First-principles data

Calculations on La3PSe2 (010) (C2/m) (12.7 Å film) with r2SCAN meta-GGA yield a surface energy of 1.26 J/m². Calculations on MoPd5Ag2 (I4/mmm) with r2SCAN meta-GGA yield a calculated band gap of 0.00 eV. With DFT (PBEsol), we obtain for a neutral vacant Se site (VSe) (next to 5 Ca and 1 Sc) in calcium scandium selenide CaScSe2 (P4/nmm) (32-atom cell) a density of states within about 0.4 eV of the Fermi level of 0.410 states/eV per atom. Calculations on the barium calcium rhodium germanide BaCaRh6Ge4 (P6/mmm) with r2SCAN meta-GGA (remark: doubtful: the cell and its end members may not have kept one structure) yield an energy of mixing from BaRh3Ge2 and CaRh3Ge2 in the P6/mmm structure of 13.96 meV/atom. With SOGGA, we obtain for Ta substituting for Ca in Ca3AlO (Pm-3m) (1 in 24) (remark: doubtful) a density of states within about 0.4 eV of the Fermi level of 0.466 states/eV per atom. Calculations on a neutral vacant Rh site (VRh) in yttrium rhodium platinum silicide YRhPtSi2 (I-4m2) (25-atom cell) with r2SCAN+SOC yield a density of states within about 0.4 eV of the Fermi level of 0.443 states/eV per atom. With MS-PBEl, we obtain for Re substituting for Pt (4-fold site) in Pt2Si (P31m) (1 in 18) a density of states within about 0.4 eV of the Fermi level of 0.323 states/eV per atom. With r2SCAN meta-GGA, we obtain for a (10-10) slab of Nb-V-Pt compound Nb3V3Pt2 (R32) (8.1 Å film) a density of states within about 0.2 eV of the Fermi level of 1.194 states/eV per atom. With HSE06 hybrid DFT, we obtain for a neutral vacant Pt site (VPt) (site 2 of 4) in Pt-Cu compound Pt2Cu (P-1) (36-atom cell) a density of states within about 0.4 eV of the Fermi level of 0.548 states/eV per atom. Calculations on PbSi2Ge3 (C222_1) with r2SCAN meta-GGA yield a volume of 24.1 Å³ per atom. With HSEsol, we obtain for Te substituting for S (next to 2 Sn and 1 Ti) in a sheet of TiSn3S2Se6 (25% Te) (remark: doubtful) an ionization energy of 6.23 eV. Calculations on a (11-20) slab of Co-Cu compound CoCu2 (P-6m2) (6.2 Å film) with HSE06 hybrid DFT (remark: doubtful: it includes the strain energy of another functional's geometry) yield a surface energy of 1.53 J/m². Calculations on the (010) surface of Ag2HgGeSe3Te (Cm) (8.4 Å film) with DFT (PBEsol) yield a calculated band gap of 1.08 eV. With r2SCAN meta-GGA, we obtain for Ge substituting for Al (site 1 of 2) in Ga3Al2BAs6 (P1) (1 in 4) a lattice constant a of 3.926 Å, a lattice constant b of 6.797 Å, a lattice constant c of 10.37 Å, a mean distance from the doped site to its 4 nearest neighbours of 2.504 Å and a change in volume per atom of 0.891 %. Calculations on substitutional Pt on the Ni site (PtNi) (site 1 of 3) in Y-Rh-Ni compound Y4RhNi3 (Pmm2) (1 in 12) with HSE12 yield a density of states within about 0.4 eV of the Fermi level of 0.506 states/eV per atom. With r2SCAN meta-GGA, we obtain for Pb6Sn2Te3S5 (Cm) a hole mass (harmonic mean over directions) of 0.179 m_e. Calculations on substitutional Ni on the Au site (NiAu) (site 1 of 2) in Au-Ag-Cu compound Au3Ag12Cu (P4/mmm) (1 in 6) with DFT (PBEsol) yield a density of states within about 0.4 eV of the Fermi level of 0.335 states/eV per atom. With BEEF-vdW, we obtain for the beryllium silver tin telluride BeAg2SnTe4 (I-4) a formation energy of -0.18 eV per atom. Calculations on a neutral Zn vacancy in V4ZnC2S (P-6m2) (32-atom cell, from the pure elements) with AM05 (remark: doubtful: it includes the strain energy of another functional's geometry) yield a formation energy of 2.38 eV. With r2SCAN meta-GGA, we obtain for a neutral Br-on-I antisite in KIBr6 (C2/m) (40-atom cell, from the pure elements) a formation energy of 0.38 eV. With AM05, we obtain for substitutional Ta on the Hf site (TaHf) (site 1 of 2) in strontium calcium hafnium oxide Sr3CaHf4O12 (Pm) (1 in 8) (remark: doubtful: the moment doesn't fit the electron count, so bands are partly filled on this k-mesh) a net spin moment of the cell of 0.704 μB and a largest spin moment on one atom of 0.353 μB. Calculations on a (100) slab of barium thorium silver selenide Ba2ThAg2Se5 (C2/m) (6.3 Å film) with HSE06 hybrid DFT yield a mean distance to the nearest neighbour of 2.752 Å, a distance between the film's outermost nuclei of 4.029 Å and a shortest distance between two atoms of 2.557 Å. With optB88-vdW, we obtain for a (110) slab of La-Y-In-Ga compound LaYInGa (F-43m) (10.5 Å film) a density of states within about 0.2 eV of the Fermi level of 0.760 states/eV per atom. Calculations on substitutional Al on the Y site (AlY) in yttrium gold oxide YAuO2 (P6_3/mmc) (1 in 8) with HSE06@PBE yield a calculated widest gap near the Fermi level of 2.719 eV and a calculated gap between filled and empty levels of 2.719 eV. With PET-MAD-S 1.6 (machine-learned potential), we obtain for Tl2SeI4 (I4/mmm) a formation energy of -0.56 eV per atom. With DD-r2SCANH, we obtain for MgSO4 (Pmn2_1) a calculated widest gap near the Fermi level of 10.43 eV and a calculated gap between filled and empty levels of 10.43 eV. With DFT (PBEsol), we obtain for a (11-20) slab of potassium aluminum fluoride K2AlF6 (P-3m1) (11.2 Å film) a surface energy of 0.31 J/m². Calculations on substitutional S on the Te site (STe) in palladium telluride Pd3Te4 (Fd-3m) (3.12% S) with DFT (PBEsol) yield a density of states within about 0.4 eV of the Fermi level of 0.538 states/eV per atom. Calculations on a neutral vacant Ag site (VAg) in AgTeF6 (Fm-3m) (32-atom cell, from the pure elements) with r2SCAN meta-GGA (remark: doubtful) yield a formation energy of 0.55 eV. Calculations on a (110) slab of Mn-Rh-Ni-Al compound MnRhNiAl (F-43m) (4.1 Å film) with r2SCAN meta-GGA (remark: doubtful: it includes the strain energy of another functional's geometry) yield a surface energy of 1.95 J/m². With HSE06 hybrid DFT, we obtain for the barium palladium silver antimonide Ba2PdAg3Sb4 (P-4m2) (remark: doubtful) a density of states within about 0.4 eV of the Fermi level of 0.332 states/eV per atom. With r2SCAN+rVV10, we obtain for substitutional Pb on the Na site (PbNa) in sodium lithium sulfide NaLiS (P4/nmm) (25% Pb) a net spin moment of the cell of 1 μB and a largest spin moment on one atom of 0.338 μB.